{"formula": "monoclinic As2Se3", "sg": "P21/c", "case": "interstitial Mn", "xc": "r2SCAN+rVV10", "Bader charge of the Mn atom (defect charge +2) [e]": 1.17, "Bader charge of the Mn atom (defect charge -1) [e]": 0.88, "Bader charge of the Mn atom (defect charge -2) [e]": 0.91}